Computed values

r2SCAN meta-GGA predicts that ScHfRuCu in P4mm has an unscreened plasma energy of the conduction electrons of 5.00 eV, a minimum principal-axis bare plasma energy ħω_p,min of 4.63 eV, a lowest plasmon energy of 13.09 eV, a solar energy absorption of an opaque layer of 47 %, a T_vis of a 10 nm film of 28 % and an energy width ΔE of the hyperbolic window of 0.00 eV.
r2SCAN+rVV10 predicts that CoLa3Sb in Pm-3m, cubic has an unscreened plasma energy of the conduction electrons of 2.83 eV, a lowest plasmon energy of 9.86 eV, a solar energy absorption of an opaque layer of 47 %, a T_vis of a 10 nm film of 33 % and a mean imaginary dielectric constant ε₂ due to interband transitions at wavelengths of 800 to 2500 nm of 32.
r2SCAN meta-GGA predicts that YScRhPd in F-43m has an unscreened plasma energy of the conduction electrons of 5.75 eV, a lowest plasmon energy of 11.19 eV, a localized surface plasmon resonance quality factor −ε_1/ε_2 at 633 nm of 0.49, a solar energy absorption of an opaque layer of 40 %, a T_vis of a 10 nm film of 45 % and a mean imaginary dielectric constant ε₂ due to interband transitions at wavelengths of 800 to 2500 nm of 24.
r2SCAN meta-GGA predicts that IrBa2Si in P-3m1, trigonal has an unscreened plasma energy of the conduction electrons of 3.35 eV, a minimum principal-axis bare plasma energy ħω_p,min of 1.83 eV, a lowest plasmon energy of 8.89 eV, a solar energy absorption of an opaque layer of 58 %, a T_vis of a 10 nm film of 38 % and an energy width ΔE of the hyperbolic window of 0.20 eV.
r2SCAN meta-GGA predicts that V4InGeC2 in P-6m2 has an unscreened plasma energy of the conduction electrons of 3.37 eV, a minimum principal-axis bare plasma energy ħω_p,min of 2.22 eV, a lowest plasmon energy of 18.22 eV, a solar energy absorption of an opaque layer of 46 %, a T_vis of a 10 nm film of 23 % and an energy width ΔE of the hyperbolic window of 0.00 eV.
r2SCAN meta-GGA gives Au4Sn2GeBi in I4/mmm an unscreened plasma energy of the conduction electrons of 8.63 eV, a minimum principal-axis bare plasma energy ħω_p,min of 8.56 eV, a lowest plasmon energy of 10.09 eV, a localized surface plasmon resonance quality factor −ε_1/ε_2 at 633 nm of 1.2, a solar energy absorption of an opaque layer of 15 % and a T_vis of a 10 nm film of 15 %.
r2SCAN meta-GGA predicts that RhTeS2 in R-3m has an unscreened plasma energy of the conduction electrons of 4.04 eV, a minimum principal-axis bare plasma energy ħω_p,min of 1.84 eV, a lowest plasmon energy of 20.73 eV, an interband absorption onset energy of 0.45 eV, a solar energy absorption of an opaque layer of 50 % and a T_vis of a 10 nm film of 30 %.
r2SCAN meta-GGA predicts that NbTiCAs in P63mc, hexagonal has an unscreened plasma energy of the conduction electrons of 2.66 eV, a lowest plasmon energy of 21.29 eV, a solar energy absorption of an opaque layer of 45 %, a T_vis of a 10 nm film of 25 %, an energy width ΔE of the hyperbolic window of 0.00 eV and a mean imaginary dielectric constant ε₂ due to interband transitions at wavelengths of 800 to 2500 nm of 40.
r2SCAN meta-GGA gives IrZr3Y3Te2 in P-62m, hexagonal an unscreened plasma energy of the conduction electrons of 2.79 eV, a minimum principal-axis bare plasma energy ħω_p,min of 1.64 eV, a lowest plasmon energy of 15.94 eV, a localized surface plasmon resonance quality factor −ε_1/ε_2 at 633 nm of 0.07, a solar energy absorption of an opaque layer of 47 % and a T_vis of a 10 nm film of 34 %.
r2SCAN meta-GGA predicts that PdTe (palladium monotelluride) in Fm-3m, cubic has an unscreened plasma energy of the conduction electrons of 8.57 eV, a lowest plasmon energy of 16.16 eV, a localized surface plasmon resonance quality factor −ε_1/ε_2 at 633 nm of 5.0, a solar energy absorption of an opaque layer of 17 %, a T_vis of a 10 nm film of 58 % and a mean imaginary dielectric constant ε₂ due to interband transitions at wavelengths of 800 to 2500 nm of 22.
r2SCAN meta-GGA predicts that Ta2Rh2Pt in C2/m has an unscreened plasma energy of the conduction electrons of 4.03 eV, a minimum principal-axis bare plasma energy ħω_p,min of 3.72 eV, a lowest plasmon energy of 13.56 eV, a solar energy absorption of an opaque layer of 39 %, a T_vis of a 10 nm film of 16 % and an energy width ΔE of the hyperbolic window of 0.00 eV.
r2SCAN+rVV10 gives Bi3PtBa2 in Fmmm, orthorhombic an unscreened plasma energy of the conduction electrons of 2.99 eV, a minimum principal-axis bare plasma energy ħω_p,min of 1.47 eV, a lowest plasmon energy of 10.09 eV, a solar energy absorption of an opaque layer of 55 %, a T_vis of a 10 nm film of 33 % and an energy width ΔE of the hyperbolic window of 0.00 eV.